Simulation summary

Task: estimate the EV93 result for the Ag5Sn(100) surface (Cmmm) (8.4-Å-thick slab).
Answer: vacuum work function 3.61 eV

Task: estimate the HSE06 hybrid DFT result for TlMnVBr6 (P312).
Answer: maximum spin magnetic moment on a single atom 4.556 μB

Q: What does optB88-vdW give for substitutional cadmium (CdW) in tungsten (substitution level 1/32)?
A: The electronic density of states near the Fermi level (within about 0.4 eV) is 0.477 states/eV per atom.

Task: estimate the HISS result for a neutral selenium monovacancy (VSe) (site 2 of 3) in a sheet of HfSnSSe3 (supercell of 24 atoms).
Answer: theoretical maximum bandgap in the neighbourhood of the Fermi energy 1.681 eV and theoretical electronic gap between occupied and empty levels 1.681 eV

Q: What does OFR2 give for a tin atom occupying a tellurium lattice site (SnTe) in hexagonal palladium monotelluride (substitution level 1/16)?
A: The electronic density of states near the Fermi level (within about 0.4 eV) is 0.536 states/eV per atom.

Q: What does SevenNet-l3i5 (machine-learned potential) give for Zr3PdNi3P4 (Pm)?
A: The V/N is 15.4 A^3/atom.

Task: estimate the HSE06 hybrid DFT result for ordered In0.8Ga0.2P (I-4).
Answer: heat of formation -0.36 eV atom⁻¹

Q: What does HSE06 hybrid DFT give for neutral antisite selenium on the sulfur sublattice (SeS) (site 1 of 6) in Cd4Zn3S6Se (R3m) (supercell of 42 atoms)?
A: The theoretical maximum bandgap in the neighbourhood of the Fermi energy is 1.748 eV and the theoretical electronic gap between occupied and empty levels is 1.748 eV.

Q: What does DFT (PBEsol) give for the BaPdAgZn(11-20) surface (R3m) (9.0-Å-thick slab) (remark: doubtful)?
A: The electronic density of states near the Fermi level (within about 0.2 eV) is 0.385 states/eV per atom.

Task: estimate the DFT (PBEsol) result for the (100) surface of LaZr2Ga2 (I4/mmm) (6.4 Å film).
Answer: electronic density of states near the Fermi level (within about 0.2 eV) 1.280 states/eV per atom

Task: estimate the DFT-LDA result for the full-Heusler TiRu2Ge(110) surface (10.6-Å-thick slab) (remark: doubtful: it includes the strain energy of another functional's geometry).
Answer: surface energy 2.64 J m⁻²

Q: What does N12 give for an arsenic atom occupying a sulfur lattice site (AsS) (next to 1 Hg and 3 Zn) in Cd2HgZn3S6 (P3m1) (substitution level 1/18) (remark: doubtful: it includes the strain energy of another functional's geometry)?
A: The substitutional energy is 2.08 eV.

Task: estimate the r2SCAN meta-GGA result for a neutral calcium monovacancy (VCa) in Ca2ScAg3 (P4/mmm) (24-atom supercell, referenced to the pure elements).
Answer: formation enthalpy 1.75 eV

Q: What does DFT (PBEsol) give for Pt2Ni3Pd3Ge4Si4 (I4mm)?
A: The V/N is 13.9 A^3/atom.

Task: estimate the DFT (PBEsol) result for the MgMnSi(100) surface (P4/nmm) (7.6-Å-thick slab).
Answer: electronic density of states near the Fermi level (within about 0.2 eV) 0.650 states/eV per atom, spin polarisation in the vicinity of the Fermi level -8.62 % and maximum spin magnetic moment on a single atom 2.595 μB

Task: estimate the r2SCAN meta-GGA result for Re substituting for Fe (6-fold site) in Fe3O4 (I41/amd) (1 in 12) (remark: doubtful).
Answer: electronic density of states near the Fermi level (within about 0.4 eV) 0.485 states/eV per atom, spin polarisation in the vicinity of the Fermi level -99.98 %, total spin moment per cell 47 μB and maximum spin magnetic moment on a single atom 3.902 μB

Task: estimate the DFT (PBEsol) result for ZnNbF6 (R-3).
Answer: stiffness matrix element C33 70.07 GPa, stiffness matrix element C44 28.62 GPa, Poisson's ratio (Voigt–Reuss–Hill average) 0.114, aggregate compressional wave velocity VP 3.296 km s⁻¹, transverse elastic wave velocity in the polycrystal 2.176 km s⁻¹ and elastic-constant Debye temperature TD 294.6 K

Q: What does r2SCAN meta-GGA give for RuP3 (P-1)?
A: The V/N is 15.3 A^3/atom.

Q: What does DFT-LDA give for a neutral chlorine monovacancy (VCl) (4-fold site) in potassium germanium trichloride (P-1) (supercell of 30 atoms)?
A: The total spin moment per cell is 1 μB and the maximum spin magnetic moment on a single atom is 0.555 μB.

Q: What does rev-vdW-DF2 give for a zirconium atom occupying an yttrium lattice site (ZrY) (next to 3 As, 2 Bi and 1 Se) in Y4BiAs2Se (P2/m) (substitution level 1/16)?
A: The electronic density of states near the Fermi level (within about 0.4 eV) is 0.308 states/eV per atom.

Q: What does HSE06 hybrid DFT give for iron(II) pyrophosphate (C2/m) (remark: doubtful: the cells may differ in a second way, such as a distortion that only some of them made, so their differences needn't come from the stated change)?
A: The theoretical maximum bandgap in the neighbourhood of the Fermi energy is 3.717 eV and the theoretical electronic gap between occupied and empty levels is 3.717 eV.

Task: estimate the DFT (PBEsol) result for Mn2VS4 (C2/m).
Answer: heat of formation -0.80 eV atom⁻¹

Task: estimate the r²SCAN+D4 result for the (001) surface of LiO2 (Pa-3) (7.2 Å film) (remark: doubtful: the cells may be in different spin or electronic states, so their differences needn't come from the stated change).
Answer: surface energy 0.10 J m⁻²

Q: What does DFT (PBEsol) give for CsRbPtC2 (P3m1)?
A: The heat of formation is -0.03 eV atom⁻¹.